compound  case  functional  remark  log10(net TOF / s⁻¹) at 150 °C, without competing reactions  log10(net TOF / s⁻¹) at 250 °C, without competing reactions  log10(net TOF / s⁻¹) at 350 °C, without competing reactions  log10(net TOF / s⁻¹) at 450 °C, without competing reactions
α-cristobalite SiO2(101) with 4.9 single silanols per nm²  reaction O-H* + HfCl4 → O-HfCl3* + HCl, 1.63 nm² cell, gas at 10 Pa  transition-state theory on HSE06-D3(BJ)//r2SCAN+rVV10  r2SCAN+rVV10 missed its lab check on sticking probabilities; a higher saddle may lie on the way  4.2  4.1  4.1  4.0